Formula  Space group  Functional  Remark  Energy of formation [eV/atom]
AgCuAu3Sn3  P3m1  PET-OMat-S (machine-learned potential)  -  -0.10
HfPdNiAl  P6₃mc, hexagonal  optPBE-vdW  -  -0.71
Hg₂GeTe₄  I4̄, tetragonal  LDA  doubtful: it includes the strain energy of another functional's geometry  -0.08
Co6Al2BC  R-3m  PET-OMat-S (machine-learned potential)  -  -0.27
barium hafnium sulfide (BaHfS₃)  R3̄, rhombohedral  PBEsol  -  -1.84
Hg₅ZnS₄Te₂  P3m1, trigonal  LDA  -  -0.27
Be2Ag4SiGeTe8  Amm2  PET-MAD-S 1.6 (machine-learned potential)  -  -0.17
calcium zirconium selenide (CaZrSe₃)  Pnma, orthorhombic  LDA  doubtful: it includes the strain energy of another functional's geometry  -1.66
TiAlO3  Pnma  SOGGA  doubtful: it includes the strain energy of another functional's geometry  -2.86
TaCo  Pmma, orthorhombic  SevenNet-l3i5 (machine-learned potential)  -  -0.16
Ta2CrRu  P4/mmm  vdW-DF  -  -0.30
BaSrCa₂Bi₂O  I4mm, tetragonal  SevenNet-l3i5 (machine-learned potential)  -  -1.55